With PBEsol ΔSCF on r²SCAN geometries, we obtain for a Pt atom (bonded to 9 Pt at 2.69 to 2.84 Å; 2.7 Å from the defect's centre; in the electrode's outer plane) at F on O's site (2.4 Å into the monoclinic HfO2(010) from the electrode's outer plane) in a stack of monoclinic HfO2(010) sandwiched between Pt(111) electrodes (remark: atoms' shifts narrowly missed their lab check; one small model of the interface) a ΔEB(Pt 4f) relative to the same atom in the defect-free system of -0.42 eV, a Pt 4f binding-energy shift excluding final-state screening, vs. the same atom with no defect of -0.40 eV and a Pt 4f chemical shift due to final-state effects, relative to the same atom in the defect-free system of -0.02 eV.